First-principles data

| formula | space group | theory | remark | energy of formation [eV/atom] | lab value |
|---|---|---|---|---|---|
| monoclinic TiWNi2Si4 | No. 10 | r2SCAN | doubtful: it includes the strain energy of another functional's geometry | -0.31 | - |
| monoclinic InGa2AlAs4 | No. 8 | WC | doubtful: it includes the strain energy of another functional's geometry | -0.31 | - |
| trigonal TiMoN2 | No. 156 | PET-OMat-S (machine-learned potential) | - | -1.01 | - |
| rhombohedral Ru2CoNiGe4 | No. 166 | SevenNet-0 (machine-learned potential) | doubtful: it relaxed to a cell whose proportions differ from the given one's by over 8% | -0.15 | - |
| trigonal ZrW2N3 | No. 164 | PET-OMat-S (machine-learned potential) | - | -0.50 | - |
| RbInS2 | I4/mcm | PBEsol | - | -0.95 | - |
| rhombohedral In4BAsSb4 | No. 166 | r2SCAN | - | 0.21 | - |
| VNbSi2 | R-3m | PBEsol | - | -0.16 | - |
| hexagonal Pr2Co7BP2 | No. 191 | PBE | - | -0.46 | - |
| tetragonal InCuH2O2 | No. 115 | MACE-MPA-0 (machine-learned potential) | - | -0.63 | - |
| rhombohedral PdNi | No. 166 | SevenNet-0 (machine-learned potential) | - | 0.07 | - |
| rhombohedral AuIn | No. 166 | revPBE | doubtful: it includes the strain energy of another functional's geometry | -0.14 | AuIn (phase not stated): formation enthalpy = -10.8 kcal/mol (298.15 K) |